* Mo2S3Se (space group P3m1), neutral sulfur monovacancy (V_S) (site 2 of 3), 24-atom supercell, elemental reference states: PET-MAD-S 1.6+D3(BJ) (machine-learned potential) E_f 3.19 eV
* Ti3VO8 (space group C2/m), neutral V-on-Ti antisite (site 1 of 2), 36-atom cell, from the pure elements: PBEsol E_f 2.05 eV
* InScO3 (space group P63/mmc), neutral oxygen monovacancy (V_O) (3-fold site), 30-atom supercell, elemental reference states: PBEsol E_f 6.37 eV
* In2AsSb (space group R-3m), neutral arsenic monovacancy (V_As), 28-atom supercell, elemental reference states: PBE E_f 0.46 eV